Compound; Space group; Functional; Remark; Highest Γ-point phonon frequency [cm-1]
CsClF2; P6_3/mmc; HSE06; without LO-TO splitting; 578
orthorhombic sodium hydroxide; -; r²SCAN+rVV10; without LO-TO splitting; 3790